First-principles data

compound	symmetry	case	functional	remark	result	observed
BaSrZr$_2$O$_6$	P4/mmm, tetragonal	[001] axis strained by +2.4%, remaining dimensions unchanged	r2SCAN	doubtful	directionally averaged hole effective mass (harmonic mean) 1.331 m0	-
lanthanum aluminum oxide (LaAlO$_3$)	Imma, orthorhombic	under 8 GPa	PBEsol	doubtful	directionally averaged hole effective mass (harmonic mean) 1.545 m0	-
GaAlP$_2$	P3m1, trigonal	ε_[0001] = +0.5%, uniaxial	PBE	-	directionally averaged hole effective mass (harmonic mean) 0.310 m0; strain energy 0.258 meV per atom; applied uniaxial stress (σ > 0 for tension) 0.791 GPa	-
gallium monosulfide (GaS)	-	isolated sheet, using the GaSe cell parameters	PW91	doubtful	directionally averaged hole effective mass (harmonic mean) 1.868 m0	-
K$_4$BePAs	R3m, rhombohedral	shear strain of +3.38% between the [1$\bar{1}$00] and [0001] directions	PBE	doubtful	directionally averaged hole effective mass (harmonic mean) 2.619 m0	-
Li2AgCl3	Immm	+0.8% biaxial strain in the (100) plane	PW91	-	directionally averaged hole effective mass (harmonic mean) 1.351 m0	-
thorium titanate (ThTi$_2$O$_6$)	C2/c, monoclinic	ε_[010] = -0.5%, uniaxial	PBEsol	-	directionally averaged hole effective mass (harmonic mean) 2.378 m0; strain energy 0.165 meV per atom; applied uniaxial stress (σ > 0 for tension) -0.856 GPa	-
BaPbZr$_2$O$_6$	P4/mmm, tetragonal	-	PBE	doubtful	directionally averaged hole effective mass (harmonic mean) 1.592 m0	-
GeSi$_4$C$_5$	R3m, rhombohedral	+3% (0001) biaxial strain	PBEsol	-	directionally averaged hole effective mass (harmonic mean) 0.528 m0	-
SnSiO$_4$	P$\bar{3}$m1, trigonal	-	SCAN	-	directionally averaged hole effective mass (harmonic mean) 2.339 m0	-
ZrSSe	-	isolated sheet, -1.6% equibiaxial in-plane strain	WC+SOC	doubtful: the gap is so narrow that the bands may be inverted	directionally averaged hole effective mass (harmonic mean) 0.170 m0	-
Cu$_2$ZnZrS$_4$	I$\bar{4}$, tetragonal	-	revPBE	doubtful	directionally averaged hole effective mass (harmonic mean) 1.605 m0	-
Ge$_2$Bi$_2$S$_2$Te$_3$	Cm, monoclinic	-	r2SCAN	-	directionally averaged hole effective mass (harmonic mean) 0.479 m0	-
Bi$_2$Te$_2$Se	-	isolated sheet, -0.75% equibiaxial in-plane strain	PBE+D3	-	directionally averaged hole effective mass (harmonic mean) 0.317 m0; strain energy 0.916 meV per atom; avg. in-plane σ$_{2D}$ (tension > 0) -0.616 N/m	-
Hf$_2$ZrSnSe$_8$	I$\bar{4}$2m, tetragonal	-	mBJ	-	directionally averaged hole effective mass (harmonic mean) 0.563 m0	-
titania (TiO$_2$)	Fm$\bar{3}$m, cubic	using the ZrO$_2$ cell parameters	PBE	-	directionally averaged hole effective mass (harmonic mean) 0.567 m0	unstrained TiO2 (anatase, I41/amd): hole mass = 0.8 m_e (298 K)
Zr$_3$TiSe$_8$	Pmm2, orthorhombic	-	PBE+U+D3(BJ)	doubtful: it relaxed to a cell whose proportions differ from the given one's by over 8%	directionally averaged hole effective mass (harmonic mean) 0.302 m0	-
CdZn$_2$Te$_3$	C222$_1$, orthorhombic	+2.25% (100) biaxial strain	r2SCAN	-	directionally averaged hole effective mass (harmonic mean) 0.227 m0; strain energy 4.834 meV per atom; average in-plane stress (σ$_{xx}$ + σ$_{yy}$)/2 (tensile > 0) 1.182 GPa	-
Y$_2$CdSe$_4$	P3m1, trigonal	under 0.5 GPa	PBE	-	directionally averaged hole effective mass (harmonic mean) 1.707 m0	-
SnGe$_3$SeTe$_3$	Cm, monoclinic	-	LDA	doubtful: the gap is so narrow that the bands may be inverted	directionally averaged hole effective mass (harmonic mean) 0.294 m0	-
BaSnHf$_2$O$_6$	P4/mmm, tetragonal	-	mBJ	doubtful	directionally averaged hole effective mass (harmonic mean) 0.996 m0	-
NaCsGeCl6	F-43m	-	PBEsol	doubtful	directionally averaged hole effective mass (harmonic mean) 1.898 m0	-
Mo$_4$S$_6$SeTe	Pm, monoclinic	under 8 GPa	GLLB-SC	doubtful: the gap is so narrow that the bands may be inverted	directionally averaged hole effective mass (harmonic mean) 0.657 m0	-
InYAl$_2$N$_4$	P3m1, trigonal	-	revPBE	-	directionally averaged hole effective mass (harmonic mean) 0.678 m0	-
HfSnO$_4$	R$\bar{3}$m, rhombohedral	-	LDA+U	-	directionally averaged hole effective mass (harmonic mean) 1.103 m0	-
Fe3AlO6	R3	+1.6% uniaxial strain along [0001], other dimensions held	PBE	-	directionally averaged hole effective mass (harmonic mean) 1.358 m0; largest local spin magnetic moment μ$_{spin}$ 3.781 μ_B; strain energy 2.000 meV per atom; applied uniaxial stress (σ > 0 for tension) 4.500 GPa	-
Ga2PAs	Cm	-	GLLB-SC	-	directionally averaged hole effective mass (harmonic mean) 0.224 m0	-
KNiPS$_4$	P4$_2$/mnm, tetragonal	biaxially strained by +3% in the (001) plane, cell otherwise fixed	PBEsol	doubtful	directionally averaged hole effective mass (harmonic mean) 4.444 m0	-
rock salt potassium fluoride	-	-	PBEsol	doubtful	directionally averaged hole effective mass (harmonic mean) 2.671 m0	-
Cs2ZrBr3I3	R3m	+3% biaxial strain in the (0001) plane, other dimensions held	PBEsol	-	directionally averaged hole effective mass (harmonic mean) 0.804 m0; strain energy 4.631 meV per atom; average in-plane stress (σ$_{xx}$ + σ$_{yy}$)/2 (tensile > 0) 0.564 GPa	-
LuKF₄	R3̄m	-	PBE	doubtful	directionally averaged hole effective mass (harmonic mean) 3.169 m0	-
CdGa$_2$GeN$_4$	I$\bar{4}$, tetragonal	+1.5% (001) biaxial strain	WC	-	directionally averaged hole effective mass (harmonic mean) 0.290 m0	-